FeSnPb2O6 in R-3, R-3-ordered, unlike-pair fraction 0%; r2SCAN+rVV10; density of states within about 0.4 eV of the Fermi level: 0.147 states/eV per atom; spin polarisation near the Fermi level: 93.77 %; largest spin moment on one atom: 3.450 μB; energy relative to the R3 order: -7.965 meV/atom
Ba7Bi3N2 in I4/mmm; GGA-PBEsol; density of states within about 0.4 eV of the Fermi level: 0.599 states/eV per atom
Ag8Al3Ga3 in Pm, Pm-ordered, unlike-pair fraction 29%; HSE12s; density of states within about 0.4 eV of the Fermi level: 0.240 states/eV per atom
TaZr3SnO10 in R3m; r²SCAN; density of states within about 0.4 eV of the Fermi level: 0.132 states/eV per atom
Ge2Sn7C3 in Cm; GGA-PBEsol; density of states within about 0.4 eV of the Fermi level: 0.343 states/eV per atom
Cd2Sn2HgTe5 in P-1, P-1-ordered, unlike-pair fraction 56%; r²SCAN; density of states within about 0.4 eV of the Fermi level: 0.253 states/eV per atom; energy relative to the C2/m order: -0.624 meV/atom
CoTi2O4 in Fd-3m; LDA; density of states within about 0.4 eV of the Fermi level: 0.851 states/eV per atom; spin polarisation near the Fermi level: -57.66 %; largest spin moment on one atom: 2.029 μB
Y2CuPtGa4Al8 in I4/mmm; GGA-PBEsol (remark: doubtful); density of states within about 0.4 eV of the Fermi level: 0.229 states/eV per atom
Ti4Pt7Ge6 in Im-3m, at p = 2.5 GPa; LAK; density of states within about 0.4 eV of the Fermi level: 0.502 states/eV per atom; spin polarisation near the Fermi level: 43.47 %; largest spin moment on one atom: 1.121 μB
La2Zn17 in R-3m; HSE12s; density of states within about 0.4 eV of the Fermi level: 0.220 states/eV per atom
NiVO4 in P2/c, -2.25% uniaxial strain parallel to [010]; mBEEF; density of states within about 0.4 eV of the Fermi level: 0.236 states/eV per atom; spin polarisation near the Fermi level: 91.64 %; largest spin moment on one atom: 0.895 μB
W2Pb2S5Se3 in P3m1, at p = 2 GPa; HSE; density of states within about 0.4 eV of the Fermi level: 0.250 states/eV per atom
Rh4AuMg3 in P4/mmm; LDA; density of states within about 0.4 eV of the Fermi level: 0.888 states/eV per atom
Ta2WVSe8 in P3m1, keeping the Ta2WVS8 lattice; HSE (remark: doubtful); density of states within about 0.4 eV of the Fermi level: 0.268 states/eV per atom; spin polarisation near the Fermi level: 1.59 %
Mn3FeCo2Ni6 in Pmm2; HISS; density of states within about 0.4 eV of the Fermi level: 0.377 states/eV per atom; spin polarisation near the Fermi level: -56.35 %; largest spin moment on one atom: 3.890 μB
SnPt3S4Se4 in P3m1; rev-vdW-DF2; density of states within about 0.4 eV of the Fermi level: 0.197 states/eV per atom
Ba3RuFe2Se9 in P-3m1; r²SCAN; density of states within about 0.4 eV of the Fermi level: 0.680 states/eV per atom; spin polarisation near the Fermi level: -35.89 %; largest spin moment on one atom: 3.233 μB
NiAlCl6 in C2/m, biaxially strained by +3% in the (100) plane; LDA; density of states within about 0.4 eV of the Fermi level: 0.385 states/eV per atom; spin polarisation near the Fermi level: 56.64 %; largest spin moment on one atom: 0.628 μB
GdSn3 in P4/mmm, -1.5% uniaxial strain parallel to [110]; LDA (VWN); density of states within about 0.4 eV of the Fermi level: 0.926 states/eV per atom; largest spin moment on one atom: 6.857 μB
Co3Zn2B2 in Cmmm, spins alternating (001) planes; HISS (remark: doubtful: the cell isn't fully relaxed); density of states within about 0.4 eV of the Fermi level: 0.185 states/eV per atom; largest spin moment on one atom: 1.903 μB; energy relative to the ferromagnetic start: 94.92 meV per Co atom
Hf4Zn2Sn5 in P2/m; LDA; density of states within about 0.4 eV of the Fermi level: 0.581 states/eV per atom
Fe5Pb in P4/mmm, spins alternating (110) planes; r²SCAN; density of states within about 0.4 eV of the Fermi level: 0.939 states/eV per atom; largest spin moment on one atom: 2.886 μB; energy relative to the ferromagnetic start: 306.3 meV per Fe atom
PbGe14Si in P3m1, at p = 3 GPa; GFN1-xTB (tight binding); density of states within about 0.4 eV of the Fermi level: 0.110 states/eV per atom
Ga5B3N7P in P3m1; LDA; density of states within about 0.4 eV of the Fermi level: 0.108 states/eV per atom